Simulation summary

- Ba4Sr4Ca5 (100) (space group I4/m), 14.8 Å thick: DFT-HSE06 (remark: doubtful: it includes the strain energy of another functional's geometry) specific surface energy 0.35 J m⁻²
- CaPt2AlGe (100) (space group P4/nmm), 6.1 Å thick: rMS-RPBEl (remark: doubtful: it includes the strain energy of another functional's geometry) specific surface energy 1.07 J m⁻²